First-principles data

With DFT-PBEsol, we obtain for Ti9Ta3Sn3C8As3 [No. 6] a calculated energy band gap of 0.0 eV.
With DD-r²SCANH with spin-orbit coupling, we obtain for RbNaTlGaF6 [No. 216] a calculated energy band gap of 8.4 eV.
Calculations on Co3Zn2Ga3 [No. 12] with DFT-HSE06 yield a calculated energy band gap of 0.0 eV.
With r²SCAN+rVV10, we obtain for Zr2SnN4 [No. 227] a calculated energy band gap of 0.0 eV.
With DFT-HSE06, we obtain for LuYO3 [No. 148] a calculated energy band gap of 6.0 eV.
Calculations on beta-Y2Si2O7 [C2/m] with DD-RSH-CAM with spin-orbit coupling yield a calculated energy band gap of 8.6 eV.
Calculations on Cu16Mg8RuSi7Se24S8 [No. 8] with r²SCANh yield a calculated energy band gap of 1.3 eV.
With DFT-HSE06, we obtain for Cs3Li2GeAsP2 [No. 12] a calculated energy band gap of 1.7 eV.
Calculations on Nb3Ni [No. 223] with DFT-r2SCAN yield a calculated energy band gap of 0.0 eV.
With DFT-HSE06, we obtain for CsGeSe2 [C2/m] a calculated energy band gap of 2.1 eV.
Calculations on KLiBa7Al12O24Te [No. 160] with DFT-r2SCAN yield a calculated energy band gap of 1.4 eV.
Calculations on LiMg10O9(OH)F2 [No. 166] with DFT-HSE06 yield a calculated energy band gap of 6.4 eV.
Calculations on Cu15Al16RhTe16S16 [No. 1] (treated as non-magnetic) with B3LYP yield a calculated energy band gap of 1.4 eV.
With DFT-HSE06, we obtain for NaLiS [P4/nmm] a calculated energy band gap of 4.2 eV.
Calculations on Hg2(S2)(SO4) [No. 5] with DFT-HSE06 yield a calculated energy band gap of 2.8 eV.
Calculations on NaCa3TaO6 [No. 167] with DFT-HSE06 yield a calculated energy band gap of 5.6 eV.
With GW (G₀W₀@r²SCAN), we obtain for post-perovskite CaPtO3 (start: r²SCAN) a calculated energy band gap of 3.0 eV.
With DFT-HSE06, we obtain for Sr2CaZnGaAsO4 [P21/m] a calculated energy band gap of 1.0 eV.
With r²SCAN+U+rVV10, we obtain for Pb2Mn5O12 [No. 2] a calculated energy band gap of 1.6 eV.
With r²SCAN+U, we obtain for Ni2TiSi2O8 [No. 7] a calculated energy band gap of 2.8 eV.
Calculations on MgZrN2 [No. 141] with DFT-HSE06 yield a calculated energy band gap of 1.6 eV.
Calculations on InAl2As3 [No. 9] with DFT-HSE06 yield a calculated energy band gap of 2.0 eV.
Calculations on BiRhHf15Ti7O48 [No. 35] with r²SCANh yield a calculated energy band gap of 1.8 eV.
With DFT-HSE06, we obtain for Y4PtTe5 [No. 12] a calculated energy band gap of 0.1 eV.